Crystal  System  Theory  Remark  ¹⁷O C_Q [MHz]
amorphous InGaZnO4 (a-InGaZnO4)  O atom (bonded to 1 In, 1 Ga and 2 Zn; 3.25 Å from the defect) at an O vacancy (charge +2; the missing O was bonded to 1 In and 2 Zn; nearest metals In at 2.2 Å, Zn at 2.4 Å, Zn at 2.5 Å, Ga at 2.7 Å and Ga at 2.8 Å)  LAK on r2SCAN geometries  such values missed their lab check; a learned potential made the glass  -1.52